Computed values

Calculations on TiRhCuGa (#216) (-2.4% isotropic strain within the (111) plane) with DFT-r2SCAN yield an a of 5.999 Å, a mass density of 8.755 g/cm^3, a mean NN distance of 2.556 Å, a shortest Ga–neighbor distance in the first coordination shell of 2.541 Å, a first-shell Ga bond distance (max.) of 2.764 Å and a relative change in the (111) interplanar spacing of 2.510 %.
Calculations on Cu2HgPbS4 (#121) (at a pressure of 4 GPa) with DFT-HSE06 (remark: without LO-TO splitting) yield a top zone-centre optical mode of 341 cm^-1.
Calculations on Sr2AuN (#166) with DFT-r2SCAN (remark: doubtful) yield an electron effective mass m* of 0.24 m_0.
As measured, SiC (R3m) has a = 3.101, c = 38.03 Å (carborundum I (B7)) and a density of 3.21 g/cm³ (15R). Calculations on 15R-silicon carbide with DFT-HSE06 yield an a of 3.073 Å, a cell length c of 37.70 Å, a mass density of 3.238 g/cm^3, a mean NN distance of 1.882 Å, a shortest C–neighbor distance in the first coordination shell of 1.880 Å and a first-shell C bond distance (max.) of 1.891 Å.
With r2SCAN+rVV10, we obtain for ordered InSe0.5S0.5 (#160) an enthalpy of formation of -0.7 eV per atom.
Calculations on TiVTa6 (#123) with DFT-PBEsol yield a C33 of 255.7 GPa, a C44 of 53.43 GPa, a Poisson's ratio from the Hill-averaged bulk and shear moduli of 0.372, a polycrystalline longitudinal sound velocity of 4.246 km s⁻¹, a shear sound speed (polycrystalline) of 1.914 km s⁻¹ and a Debye temperature from elastic wave velocities of 250.1 K.
With DFT-r2SCAN, we obtain for ZrTi2Ga4 (#139) a volume per atom of 17 Å³ per atom.
With DFT-HSE06, we obtain for ordered Mg0.5Cd0.5CuO2 (#160) (remark: doubtful: the run may have ended in a false, metastable or unconverged electronic or spin state) a computed energy band gap of 0.0 eV.